First-principles data

Within r²SCAN+rVV10, Cs2BaU2Se7 (space group I4/mmm) is found to have a Ba quadrupolar coupling constant CQ (absolute value) of 2.77 MHz and a position of the highest-frequency peak in the barium NQR spectrum of 1.38 MHz.
BaSrRh2Si2 (space group P4mm, #99) was studied in r²SCAN+rVV10, where its Sr quadrupolar coupling constant CQ (absolute value) equals 31.2 MHz, its position of the highest-frequency peak in the strontium NQR spectrum equals 5.20 MHz, its Rh-site Vzz equals 1.55 ×10²¹ V/m² and its η of the EFG at Rh equals 0.00.
Within r²SCAN+U, LaCrRuO6 (space group P-1) is found to have a Ru quadrupolar coupling constant CQ (absolute value) of 70.8 MHz and a position of the highest-frequency peak in the ruthenium NQR spectrum of 20.9 MHz.
Within r²SCAN, Rb2NaRhH6 (space group P-3m1, #164) is found to have a Na quadrupolar coupling constant CQ (absolute value) of 8.84 MHz, a position of the highest-frequency peak in the sodium NQR spectrum of 4.42 MHz, a Rh-site Vzz of 2.51 ×10²¹ V/m², a η of the EFG at Rh of 0.00, a H-site Vzz of 0.97 ×10²¹ V/m² and a η of the EFG at H of 0.14.
Sc4Bi2N (space group I4/mmm, #139) was studied in r²SCAN, where its N quadrupolar coupling constant CQ (absolute value) equals 0.723 MHz and its position of the highest-frequency peak in the nitrogen NQR spectrum equals 0.543 MHz.
Within r²SCAN, ScRuIn (space group Cmcm, #63) is found to have a Ru quadrupolar coupling constant CQ (absolute value) of 26.6 MHz, a position of the highest-frequency peak in the ruthenium NQR spectrum of 7.91 MHz, an In-site Vzz of -6.96 ×10²¹ V/m², a η of the EFG at In of 1, an In quadrupolar coupling constant CQ (absolute value) of 130 MHz and a position of the highest-frequency peak in the indium NQR spectrum of 19.8 MHz.
SrCu2GeS4 (space group I-42m, #121) was studied in r²SCAN, where its Cu quadrupolar coupling constant CQ (absolute value) equals 28.3 MHz, its position of the highest-frequency peak in the copper NQR spectrum equals 14.1 MHz, its Ge-site Vzz equals 0.064 ×10²¹ V/m², its η of the EFG at Ge equals 0.00, its Ge quadrupolar coupling constant CQ (absolute value) equals 0.302 MHz and its position of the highest-frequency peak in the germanium NQR spectrum equals 0.050 MHz.
Ti2NbIr5 (space group Pbam, #55) was studied in r²SCAN, where its Nb quadrupolar coupling constant CQ (absolute value) equals 37.8 MHz and its position of the highest-frequency peak in the niobium NQR spectrum equals 5.90 MHz.
Within r²SCAN, Hf2ZrV9 (space group R-3m, #166) is found to have a Zr quadrupolar coupling constant CQ (absolute value) of 33.0 MHz and a position of the highest-frequency peak in the zirconium NQR spectrum of 9.88 MHz.
NaNdTiO4 (space group P4/nmm, #129) was studied in r²SCAN, where its Ti quadrupolar coupling constant CQ (absolute value) equals 14.4 MHz and its position of the highest-frequency peak in the titanium NQR spectrum equals 3.09 MHz.
RbNiSbF6 (space group P3, #143) was studied in r²SCAN+U, where its Ni quadrupolar coupling constant CQ (absolute value) equals 2.47 MHz, its position of the highest-frequency peak in the nickel NQR spectrum equals 1.24 MHz, its Sb-site Vzz equals -17.9 ×10²¹ V/m², its η of the EFG at Sb equals 0.00, its Sb quadrupolar coupling constant CQ (absolute value) equals 235 MHz and its position of the highest-frequency peak in the antimony NQR spectrum equals 70.4 MHz.
BaMg3Zn (space group P21/m, #11) was studied in r²SCAN, where its Zn quadrupolar coupling constant CQ (absolute value) equals 7.74 MHz and its position of the highest-frequency peak in the zinc NQR spectrum equals 2.31 MHz.
Within r²SCAN, K2MgZrMo4O16 (space group C2/m, #12) is found to have a Mg quadrupolar coupling constant CQ (absolute value) of 3.09 MHz, a position of the highest-frequency peak in the magnesium NQR spectrum of 0.928 MHz, a Zr-site Vzz of -4.79 ×10²¹ V/m², a η of the EFG at Zr of 0.91, a Zr quadrupolar coupling constant CQ (absolute value) of 20.4 MHz and a position of the highest-frequency peak in the zirconium NQR spectrum of 5.47 MHz.
Sc5SbAs4 (space group I4/m, #87) was studied in r²SCAN, where its As quadrupolar coupling constant CQ (absolute value) equals 12.7 MHz and its position of the highest-frequency peak in the arsenic NQR spectrum equals 6.45 MHz.
Within r²SCAN+rVV10, Ag2AlSbSe4 (space group P1, #1) is found to have a Sb quadrupolar coupling constant CQ (absolute value) of 135 MHz and a position of the highest-frequency peak in the antimony NQR spectrum of 40.2 MHz.
Within r²SCAN, Sr2Ag3In4Ga (space group P-4m2, #115) is found to have a Ga quadrupolar coupling constant CQ (absolute value) of 13.5 MHz and a position of the highest-frequency peak in the gallium NQR spectrum of 6.73 MHz.
Within r²SCAN+rVV10, C22H24CdCl2N8O2S2 (space group P-1) is found to have a Cl quadrupolar coupling constant CQ (absolute value) of 14.4 MHz and a position of the highest-frequency peak in the chlorine NQR spectrum of 7.42 MHz.
KBi3O4I2 (space group Amm2) was studied in r²SCAN, where its O quadrupolar coupling constant CQ (absolute value) equals 4.60 MHz and its position of the highest-frequency peak in the oxygen NQR spectrum equals 1.36 MHz.
Within r²SCAN+U, MnInTeO6 (space group Pc, #7) is found to have an In quadrupolar coupling constant CQ (absolute value) of 117 MHz, a position of the highest-frequency peak in the indium NQR spectrum of 19.0 MHz, a Te-site Vzz of -5.86 ×10²¹ V/m² and a η of the EFG at Te of 0.39.
Ti4NiBi2 (space group I4/mcm, #140) was studied in r²SCAN, where its Ni quadrupolar coupling constant CQ (absolute value) equals 8.12 MHz, its position of the highest-frequency peak in the nickel NQR spectrum equals 4.06 MHz, its Bi-site Vzz equals -4.97 ×10²¹ V/m², its η of the EFG at Bi equals 0.00, its Bi quadrupolar coupling constant CQ (absolute value) equals 50.7 MHz and its position of the highest-frequency peak in the bismuth NQR spectrum equals 8.45 MHz.
Within r²SCAN, Tb3Mn3Ga2Si (space group P-62m, #189) is found to have a Ga quadrupolar coupling constant CQ (absolute value) of 12.8 MHz, a position of the highest-frequency peak in the gallium NQR spectrum of 7.24 MHz, a Si-site Vzz of -0.70 ×10²¹ V/m² and a η of the EFG at Si of 0.42.
Cs2HfIBr5 (space group I4mm, #107) was studied in r²SCAN+rVV10, where its Hf quadrupolar coupling constant CQ (absolute value) equals 366 MHz, its position of the highest-frequency peak in the hafnium NQR spectrum equals 78.3 MHz, its I-site Vzz equals 21.8 ×10²¹ V/m², its η of the EFG at I equals 0.00, its I quadrupolar coupling constant CQ (absolute value) equals 363 MHz and its position of the highest-frequency peak in the iodine NQR spectrum equals 109 MHz.
La5Ge2Bi2 (space group Cmce, #64) was studied in r²SCAN+rVV10, where its Bi quadrupolar coupling constant CQ (absolute value) equals 144 MHz and its position of the highest-frequency peak in the bismuth NQR spectrum equals 22.0 MHz.
HfNiIrGa (space group I-4m2, #119) was studied in r²SCAN, where its Ni quadrupolar coupling constant CQ (absolute value) equals 21.2 MHz, its position of the highest-frequency peak in the nickel NQR spectrum equals 10.6 MHz, its Ga-site Vzz equals 3.07 ×10²¹ V/m², its η of the EFG at Ga equals 0.00, its Ga quadrupolar coupling constant CQ (absolute value) equals 12.7 MHz and its position of the highest-frequency peak in the gallium NQR spectrum equals 6.34 MHz.